## amorphous In-Ga-Zn-O (In:Ga:Zn = 2:3:1), Ga atom (bonded to 5 O at 1.85 to 2.23 Å), undefected host, quenched structure no. 6
LAK on r2SCAN geometries results
remark: such values missed their lab check; a learned potential made the glass
quadrupole coupling C_Q of ⁷¹Ga: -20.8 MHz

## bilayer of GaSe-type GaInS2 (S-Ga-In-S from the bottom) on SnSe2 in AbC CaaC stacking, stacking sequence read from the bottom up, capital letters denote anions, lattice-matched by strain
r2SCAN+rVV10 results
remark: not checked against measurements
energy relative to AbC AbbA stacking: 75.14 meV per unit cell
interlayer spacing between the facing atomic planes: 3.845 Å
electrostatic potential step (vacuum above minus below): -302.5 mV